Simulation summary

We ran WC on Al<sub>5</sub>CoCr (P4/mmm) and found that its density of states within about 0.4 eV of the Fermi energy is 0.472 states/eV per atom, its spin polarization around the Fermi energy is 11.93 % and its largest local spin magnetic moment μ<sub>spin</sub> is 2.251 μB.
We ran BEEF-vdW on the (100) surface of SnNi<sub>2</sub>BaSb (P4/nmm) (t<sub>film</sub> = 6.8 Å) (remark: doubtful: it includes the strain energy of another functional's geometry) and found that its γ<sub>surf</sub> is 0.75 J/m^2.
When Al<sub>2</sub>MgSeS<sub>3</sub> (Cm) is calculated with TM (remark: doubtful), the hole effective mass m<sub>h</sub>* harmonically averaged over directions is 1.187 m_0.
When the (010) surface of Cu<sub>6</sub>Au<sub>5</sub>Ni (Cmmm) (t<sub>film</sub> = 11.7 Å) is calculated with r2SCAN meta-GGA, the γ<sub>surf</sub> is 1.27 J/m^2.